formula  space group  system  theory  result
PdAuTl2  P-3m1  -  r²SCAN  crystallographic density Dx 12.79 g cm⁻³; energy above the lowest-energy combination of other phases 13 meV per atom; E_coh 3.06 eV per atom; density of states at the Fermi energy 0.38 per eV per atom
AgMgInTe3  Cm  -  Boltzmann equation in r2SCAN+rVV10  Wigner coherence term as a fraction of the total lattice thermal conductivity at room temperature (r2SCAN, Boltzmann transport) 3.40 %; κL anisotropy (max/min) at room temperature from the r²SCAN phonon BTE 1.21; lattice thermal conductivity along the least conductive direction at room temperature (BTE, r2SCAN) 1.55 W/m·K; mean fractional phonon linewidth at room temperature from r²SCAN Boltzmann transport calculations 3.09 %; direction-averaged lattice contribution to the thermal conductivity at room temperature from Boltzmann transport theory at the r2SCAN level 1.68 W/m·K; average lattice thermal conductivity at room temperature for a grain size of 20 nm (r2SCAN+rVV10) 0.682 W/m·K
Tl2Se2S  Cmc21  -  r2SCAN+rVV10  crystallographic density Dx 7.03 g cm⁻³; energy above the lowest-energy combination of other phases 54 meV per atom; E_coh 2.88 eV per atom
HfTiN2  R-3m  -  Eliashberg theory (on r2SCAN's linear response, with PBEsol's spin-orbit correction)  r2SCAN superconducting coherence length in the clean limit, including any spin-orbit correction 50 nm; λ⟨ω²⟩ (r2SCAN, with any SOC correction) 1081 meV²; logarithmic average phonon frequency ω_log 26.6 meV
chalcopyrite copper aluminum diselenide  -  temperature: 300, carriers: holes, doping: 19  AMSET in r2SCAN with spin-orbit coupling  hole mobility at room temperature (AMSET) 60 cm²/(V s); AMSET thermopower at room temperature for 10¹⁹ cm⁻³ hole doping 304 μV K⁻¹
Sc3In5O12  Ia-3d  -  G0W0 with spin-orbit coupling  calculated Eg 3.58 eV
Ag2GaAlSe2S2  C2  -  r²SCAN  highest principal lattice thermal conductivity (LTC) at room temperature from an r2SCAN phonon BTE calculation 0.74 W/m·K
PbSb2Te4(0001) surface  R-3m  -  r2SCAN+rVV10  valence band maximum below the vacuum level 5.28 eV